gaseous PbMe2⁺, doublet, cation of: dimethyllead by ωB97X-D3(BJ) => Pb-C distance (center to ligand) 2.234 Å, C-Pb-C angle 117 degrees